First-principles data

1. Ga1 In1 O4 Zn1, primary O recoil, layered, Ga/Zn-ordered structure, axes b < a < c, bonded to 3 In and 1 Zn, 182-atom cell at 0 K, kicked along [-0.12 -1 0.98], 48° from pointing at a bonded neighbour, on a line that passes 0.6 Å from the Ga atom 4.5 Å ahead, one trajectory after a recoil of 15.7 eV: r2SCAN molecular dynamics (remark: may be off, as a trajectory didn't conserve energy well) PKA displacement at t = 2.45 fs 0.33 Å, PKA displacement at t = 4.09 fs 0.55 Å, PKA displacement at t = 5.76 fs 0.76 Å, PKA displacement at t = 8.39 fs 1.05 Å, PKA displacement at t = 12.41 fs 1.43 Å, PKA displacement at t = 18.44 fs 1.90 Å